Calculated properties

r2SCAN run on Ta2La3N6(101) in I4/mmm, 11.9 Å thick finished: mean density of states in a window of roughly ±0.2 eV centred on EF = 0.153 states/eV per atom
r2SCAN+SOC run on SnCu3 in P63/mmc, antimony at the copper position, 1 out of 18 (remark: doubtful) finished: ΔE_sub = 1.9 eV
PBEsol run on Cu3Ni2Pt(11-20) in P3m1, 5.2 Å thick finished: surface energy = 2.2 J/m²
HSE06 run on Pd5YSi in P4/mmm finished: mean density of states in a window of roughly ±0.4 eV centred on EF = 0.134 states/eV per atom
HSE06 run on α-RbN3 in I4/mcm, potassium at the rubidium position, 1 out of 8 finished: ΔE_sub = 0.0 eV
HSEsol run on hexagonal LiO, arsenic at the oxygen position, doped with 25% arsenic finished: calculated occupied-unoccupied gap = 0.000 eV, net spin magnetisation per cell = 0.919 μ_B, maximum spin magnetic moment on a single atom = 0.441 μ_B
r2SCAN run on marcasite-type NiSe2(001), 3.6 Å thick finished: mean density of states in a window of roughly ±0.2 eV centred on EF = 0.192 states/eV per atom
PBEsol run on Ca2SnGeSe4 in P2/m, neutral Sn vacancy, 32-atom cell, from the pure elements finished: formation energy = 1.6 eV
HSE06 run on ordered Sc2Zn3Si0.5Ge0.5 in Fmm2 finished: average volume per atom = 17 Å³/atom
OFR2 run on Co4TaYB4 in P4/mmm, neutral cobalt vacancy defect, 40-atom host supercell, chemical potentials taken from the elemental phases (remark: doubtful: it includes the strain energy of another functional's geometry) finished: formation energy = 2.9 eV
PBEsol run on CdPb4S5 in Immm finished: average volume per atom = 25 Å³/atom
SOGGA run on PtTaS2Se2, chlorine at the selenium position (next to 2 Pt and 1 Ta) in a sheet, doped with 25% chlorine (remark: doubtful) finished: work function Φ = 5.2 eV
r2SCAN run on CeSb in Fm-3m, (001) surface, 9.4 Å film finished: surface energy = 0.6 J/m²
PBEsol run on VTi3C2P2 in P3m1 finished: mean density of states in a window of roughly ±0.2 eV centred on EF = 0.511 states/eV per atom, G_Hill = 121.0 GPa, Hill-averaged Young's modulus = 304.5 GPa, second-order elastic constant C11 = 303.9 GPa, second-order elastic constant C12 = 148.7 GPa, second-order elastic constant C13 = 154.4 GPa
PBEsol run on Zn3AgTi12 in P4/mmm finished: mean density of states in a window of roughly ±0.4 eV centred on EF = 1.295 states/eV per atom
HSE06 run on VZr6Sb2 in P31m, indium at the antimony position, 1 out of 6 finished: ΔE_sub = 1.5 eV
HSE06 run on Y6GeTe3Se2(010) in C2/m, 18.6 Å thick finished: mean density of states in a window of roughly ±0.2 eV centred on EF = 0.419 states/eV per atom
r2SCAN run on Cu6La2Sr(10-10) in P6/mmm, 6.4 Å thick finished: work function Φ = 3.3 eV
PBEsol run on Al4Pt7Ni in Pm finished: E_form = -0.8 eV per atom
HISS run on Ga2Ir(10-10) in P-62m, 18.4 Å thick finished: mean density of states in a window of roughly ±0.2 eV centred on EF = 0.260 states/eV per atom
r2SCAN run on AuPd4(001) in Immm, 13.9 Å thick finished: average distance from each atom to its closest neighbor = 2.727 Å, slab thickness between the outermost nuclei = 12.47 Å, shortest nearest-neighbor distance = 2.705 Å
r2SCAN run on MoZr2HfN4 in P3m1, phosphorus at the nitrogen position (next to 3 Hf and 3 Mo), 1 out of 16 finished: unit-cell edge length a = 3.147 Å, lattice parameter c = 11.02 Å, average of the 6 shortest interatomic distances from the doping site = 2.478 Å, relative change in mean atomic volume = 3.666 %
PBEsol run on CoRuY2Si2 in P-4m2, neutral antisite cobalt on the yttrium sublattice, 24-atom supercell finished: average nearest-neighbor outward relaxation at the defect site = -0.036 Å, greatest distance moved by any host atom = 0.103 Å
TM run on AgNi2Te3 in P-3m1 finished: mean density of states in a window of roughly ±0.4 eV centred on EF = 0.347 states/eV per atom
LDA run on B3InSb3As in Pmm2 finished: mean density of states in a window of roughly ±0.4 eV centred on EF = 0.183 states/eV per atom
r2SCAN run on PtPd3Te8 in C2/m, neutral Pd interstitial, 36-atom cell, from the pure elements finished: formation energy = 0.0 eV
HSE06 run on InPt4(100) in I4/m, 9.4 Å thick (remark: doubtful: it includes the strain energy of another functional's geometry) finished: surface energy = 1.7 J/m²
SG4 run on LaPtPd4 in Cmmm finished: Debye temperature from elastic constants = 296.5 K
PET-MAD-S 1.6 (machine-learned potential) run on Zn2AuMg(100) in I-4m2, 10.1 Å thick finished: surface energy = 1.0 J/m²
PBEsol run on Sn2SiSe3S in Cm (remark: doubtful: the cell and its end members may not have kept one structure) finished: mixing energy relative to Sn2SiSe4 and Sn2SiS4 in the Cm structure = 3.562 meV per atom
SevenNet-l3i5 (machine-learned potential) run on Ti6TaAlC4 in P-6m2, neutral Ti vacancy (site 2 of 3), 48-atom cell, from the pure elements finished: formation energy = 4.6 eV
PET-OMat-S (machine-learned potential) run on Ag2CdGeS4 in Pna21, Ga substituting for Cd, 1 in 4 finished: ΔE_sub = 0.4 eV